reduced-density amorphous InGaZnO4 (ρ = 4.75 g cm⁻³), Ga atom (with a share of the trapped electrons; neighbours O at 1.84, 1.88 and 1.88 Å; nearest metal In at 2.64 Å; 4.38 Å from the defect) at an O vacancy holding one H (charge -1; as H on metal; the missing O was bonded to 1 In, 1 Ga and 2 Zn; nearest metals Zn at 1.7 Å, Ga at 2.0 Å, Zn at 2.3 Å, In at 2.5 Å and Zn at 3.2 Å) by DFT-r2SCAN (remark: a learned potential made the glass; it may ionize in a larger cell; metals trap two of the electrons, and in HSE06 such forms are almost never as stable as charge +1) → number of s electrons gained within the atom's sphere on introducing the defect 0.09
a-SiO2 (4.1 OH/nm²), reaction MoF6 → MoF5* + F* at a full inhibitor layer of butylphosphonic acid (bound by BuPO3H2 + OH* → PC4H10O3* + H2O; 3.4 per nm²), less one molecule per cell,, supercell area of 1.45 nm² by optB88-vdW//r²SCAN+rVV10 (remark: not checked against measurements; one patch of a glass that a learned potential made; the slab has a lower form) → adsorbed-product state energy with respect to the isolated reactants -0.27 eV